{"compound": "dehydrated a-SiO2 (1.4 free OH nm⁻², strained and exposed Si)", "system": "MoCl5 adsorbed on a full inhibitor layer of aniline (bound by aniline → C6H6N* + H*; 1.4 per nm²), 1.45 nm² cell", "method": "transition-state theory on rev-vdW-DF2//r2SCAN+rVV10", "remark": "not checked against measurements; one patch of a glass that a learned potential made; the slab has a lower form; with estimated vibrations", "Arrhenius activation energy of molecular desorption (400 °C) [eV]": 0.89, "log10 of the rate constant of molecular desorption in s⁻¹ (250 °C)": 9.3, "log10 of the rate constant of molecular desorption in s⁻¹ (400 °C)": 11.2, "log10 of the rate constant of molecular desorption in s⁻¹ (550 °C)": 12.4}